Q: What does LAK on r²SCAN geometries give for tungsten-doped SnO2 (space group P42/mnm) with 6.25% of the tin substituted (1.7×10²¹ dopant atoms/cm³) (neutral dopants arranged periodically, fixed undoped r2SCAN cell, without spin-orbit interaction) (remark: not checked against measurements; dopant states pin the Fermi level, so the carrier count is an estimate)?
A: The mean energy of the second-lowest majority-spin W d level in the conduction band (above the valence band edge) is 4.02 eV, the bottom of the second-lowest majority-spin W d level in the conduction band (above the valence band edge) is 3.90 eV, the top of the second-lowest majority-spin W d level in the conduction band (above the valence band edge) is 4.06 eV, the filling of the second-lowest majority-spin W d level in the conduction band is 0.0 % and the share on W of the second-lowest majority-spin W d level in the conduction band is 71 %.

Q: What does LAK on r²SCAN geometries give for W-doped In2O3 (Ia-3, 6.25% of In sites substituted, 1.9×10²¹ cm⁻³) (r2SCAN cell dimensions of the dopant-free crystal, periodic neutral dopants on 6-coordinate sites with O ligands, local point group 2, spin-orbit effects excluded) (remark: not checked against measurements; another form is close in energy, and other methods may prefer it)?
A: The mean energy of the second-lowest majority-spin W d level in the conduction band (above the valence band edge) is 4.46 eV, the bottom of the second-lowest majority-spin W d level in the conduction band (above the valence band edge) is 4.30 eV, the top of the second-lowest majority-spin W d level in the conduction band (above the valence band edge) is 4.70 eV, the filling of the second-lowest majority-spin W d level in the conduction band is 0.0 % and the share on W of the second-lowest majority-spin W d level in the conduction band is 59 %.